{"compound": "reaction Ru(acac)3(g) + 5 O3(g) → Ru(s) + 6 CO2(g) + 9 CO(g) + 21/2 H2(g)", "system": "acac: acetylacetonate", "method": "optB88-vdW//rev-vdW-DF2", "remark": "this method missed its lab check, putting depositions too far uphill", "reaction energy without zero-point or thermal corrections [eV]": -24.09, "Gibbs free energy change at 200 °C for gaseous reactants and products each at 1 bar [eV]": -39.40, "Gibbs free energy change at 300 °C for gaseous reactants and products each at 1 bar [eV]": -42.08, "Gibbs free energy change at 400 °C for gaseous reactants and products each at 1 bar [eV]": -44.77}
{"compound": "β-Si3N4(0001) with 6.0 NH2 and 6.0 NH per nm²", "system": "band of the antisymmetric Mo-F stretch of F bonded to Mo (mixed with the motion of the slab's own bonds; 2 modes per cell) at the reacting site after the step N-H* + MoF6 → N-MoF5* + HF, 1.5 nm² cell", "method": "r2SCAN+rVV10", "remark": "not checked against measurements; other bonds also changed, which the equation doesn't show; the product may have lower forms; less sure, as it couples to atoms that were held", "per-cell infrared absorption intensity for light polarized normal to the surface [km/mol]": 24}
{"compound": "gaseous PdCpF", "system": "name: (cyclopentadienyl)fluoropalladium", "method": "CCSD(T)//ωB97X-D3(BJ)", "remark": "not checked against measurements", "E(neutral) − E(anion) at the anion's equilibrium geometry [eV]": 2.69}
{"compound": "HfZrO4 (hafnium zirconate)", "space_group": "Pc, #7", "system": "F-on-O substitution next to a Sc-on-Hf substitution, polar orthorhombic phase, Hf and Zr in alternate (001) planes, charge +1, spin 1/2, on the O site with 2 Hf and 1 Zr at a mean 2.11 Å, about C1 symmetry, nucleus: O with 2 Zr at 2.03 to 2.27 Å and 1 Hf at 2.12 Å, 2.56 Å from the atom with the most spin", "method": "HSE06 hybrid DFT", "remark": "a lower, rearranged state exists", "l = 1 component of the spin population in the atom's PAW sphere [electrons]": 0.087}
{"compound": "monolayer WSe2", "system": "etch step ClF3(g) → ClF2 (near the surface, with no covalent bond to it) + F (on 1 Se), where the ClF2 is held as an anion (ClF3 breaking its Cl-F bond), 1.51 nm² supercell", "method": "r2SCAN+rVV10", "remark": "charges from the smooth valence density", "Bader charge of the reacting Se atom at the transition state [e]": -0.51, "Bader charge of the reacting Cl atom at the transition state [e]": 0.97, "Bader charge of the reacting F atom at the transition state [e]": -0.41}
{"compound": "α-aluminium oxide", "space_group": "R-3c, #167", "system": "C-on-Al substitution next to a Ga-on-Al substitution, charge +2, C1 symmetry, local vibrational mode: the 2nd highest of 3", "method": "r2SCAN meta-GGA", "remark": "its lab check passed, but had no case like this; a nearby empty level may soften the modes too much", "¹²C→¹³C isotope shift of the harmonic frequency for the defect's C atom [1/cm]": -40.4}
{"compound": "4H-carborundum", "system": "Ba-on-C substitution, 4H phase, h site of the C sublattice, +2 charge state, spin moment 2 μ_B, excluding scattering by free carriers, isotropic average", "method": "HSE06 (partly with r2SCAN force constants) + T-matrix and Boltzmann transport", "remark": "the same calculation in r2SCAN missed its lab check on dopants that give free carriers; the defect's scattering is probably a little low; leaves out scattering by the defect's spin or reorientation; from a small supercell, whose images affect the defect strongly", "lattice thermal conductivity (LTC) with 1 × 10^17 defects/cm^3 at T = 300 K [W m⁻¹ K⁻¹]": 467, "lattice thermal conductivity κ_L (300 K, 1e18 defects/cm³) [W m⁻¹ K⁻¹]": 441, "κ_lat(300 K) at a defect concentration of 1×10¹⁹ cm⁻³ [W m⁻¹ K⁻¹]": 334, "k_ph (300 K, defect conc. 1e20 cm⁻³) [W m⁻¹ K⁻¹]": 134}
{"compound": "bilayer of GaSe-type Ga2SSe (S-Ga-Ga-Se from the bottom) on SnS2 in AbC AccA stacking", "system": "stacking sequence read from the bottom up, capital letters denote anions, lattice-matched by strain", "method": "optB86b-vdW", "remark": "not checked against measurements", "VBM relative to the vacuum level above [eV]": -5.971, "conduction band minimum relative to the top vacuum level [eV]": -5.080}
{"compound": "Si3N4/Al0.25Ga0.75N structure with polar interfaces", "system": "N atom (bonded to 2 Al at 1.83 to 1.84 Å and 2 Ga at 1.91 to 2.20 Å; 2.5 Å from the defect's centre; 1.5 Å into the Al0.25Ga0.75N from the interface at the N face (000-1) of Al0.25Ga0.75N) at an N vacancy (charge -1; 3.3 Å into the Al0.25Ga0.75N from the interface at the N face (000-1) of Al0.25Ga0.75N) in a stack", "method": "PBEsol ΔSCF on HSE06 geometries", "remark": "atoms' shifts narrowly missed their lab check; one small model of the interface", "XPS binding-energy shift of N 1s from the same atom's defect-free value [eV]": -1.76, "N 1s ΔBE, initial-state part (with defect minus without, same atom) [eV]": -1.70, "final-state (screening) contribution to the N 1s binding energy shift relative to the same atom in the defect-free structure [eV]": -0.06}
{"compound": "N(CH3)2 adsorbed on the Si-terminated NbSi2(10-12) surface precovered with 13.7 Si atoms/nm²", "system": "1.53 nm² surface supercell", "method": "r2SCAN+rVV10//rev-vdW-DF2", "remark": "the same calculation in rev-vdW-DF2 missed its lab check on clean surfaces; the surface itself rearranges; the layer rearranges into a higher form than its reference, and a lower one may exist; the layer has a lower arrangement that the search missed", "ΔE_form with CH4, NH3 and H2 gases as the energy reference [eV]": 0.93, "change in E_ads with respect to the pristine surface (positive = less strongly bound) [eV]": 0.24}
{"compound": "amorphous In-Ga oxide (In:Ga = 1:5)", "system": "O atom (bonded to 1 In and 2 Ga; 2.85 Å from the defect) (the lower in coupling of 2 such) at an O vacancy holding two H (charge +2; as one H on metal and a hydroxyl; the missing O was bonded to 3 Ga; nearest metals Ga at 1.9 Å, Ga at 1.9 Å, Ga at 3.1 Å, Ga at 3.8 Å and Ga at 3.9 Å)", "method": "HSE06 on r2SCAN geometries", "remark": "such values missed their lab check; a learned potential made the glass", "C_Q (e²qQ/h) of ¹⁷O [MHz]": 4.94}
{"compound": "the aqueous oxidation of the Si-Ge bond of SiH(GeH3)2-GeH3 (a cluster model of SiGe) by peracetic acid with HF", "system": "3 further explicit waters, etchant at 1 mol/L, its parts already together, one-step oxidation", "method": "ωB97M-V/C-PCM//B3LYP-D4", "remark": "this method missed its lab check", "G(reactant complex) − G(separated reactants) at 25 °C [kJ/mol]": 33.2, "free-energy barrier relative to infinitely separated reactants, Si-O forms, Ge-O forms, Si-Ge breaks, O-O breaks, 2 H transfers, 25 °C [kJ/mol]": 129.9, "G(product complex) − G(separated reactants) at 25 °C [kJ/mol]": -387.4}
{"compound": "layered hexagonal GaN alloyed with Be and Si (8.33% and 8.33% of the cation sublattice, respectively), flat layers imposed", "system": "zero stress, one Ga40Be4Si4N48 special quasirandom structure (SQS)", "method": "DFT (PBEsol)", "remark": "not checked against measurements", "unit-cell edge length a [Å]": 3.243, "lattice parameter c [Å]": 4.711}
{"compound": "reaction Mo(CH2CHCH2)Cp(CO)2* → Mo(CH2CHCH2)Cp(CO)* + CO* on Mo(110) precovered with 9.1 NH per nm²", "system": "1.75 nm² surface supercell", "method": "rev-vdW-DF2", "remark": "the layer has a lower arrangement that the search missed", "Mo–C distance in the transition state, breaking bond [Å]": 2.85, "magnitude of the TS imaginary frequency with the slab atoms held fixed [1/cm]": 146, "Q_ads^TS (Bader, net) [e]": -2.49, "change in forward activation energy on including zero-point energy [eV]": -0.03}
{"compound": "amorphous In2O3", "system": "In atom (bonded to 5 O; to 4 O without the defect; 3.61 Å from the defect) at interstitial H (charge -1; as a hydroxyl; nearest metals In at 2.6 Å, In at 2.7 Å, In at 2.8 Å, In at 3.5 Å and In at 3.6 Å)", "method": "r2SCAN meta-GGA", "remark": "such values missed their lab check, which had only other elements; a learned potential made the glass; the structure isn't a minimum in HSE06; it may ionize in a larger cell; metals trap two of the electrons, and in HSE06 such forms are almost never as stable as charge +1; includes a lasting rearrangement of the glass", "quadrupole coupling constant C_Q of ¹¹⁵In [MHz]": -203, "quadrupolar asymmetry parameter η_Q": 0.85}
{"compound": "the reaction cyclo[CH2CH2CH2CHCH]* → cyclo[CH2CH2CHCHCH]* + H* on Ni/Si-terminated NiSi(010) (axes b < a < c)", "method": "harmonic transition-state theory on rev-vdW-DF2", "remark": "this method missed its lab check on barriers; the saddle has no imaginary mode on a rigid slab; the barrier may be too low, as DFT didn't follow the whole path", "log10 of the forward rate coefficient in s⁻¹ at 200 °C": 1.0, "log10 of the forward rate coefficient in s⁻¹ at 300 °C": 2.9, "log10 of the forward rate coefficient in s⁻¹ at 400 °C": 4.2, "300 °C reverse rate constant per site at unit coverages, log10(k/s⁻¹)": 5.3, "log10 of the fraction of gas-phase collisions with the surface that lead to reaction at 300 °C": 0.0}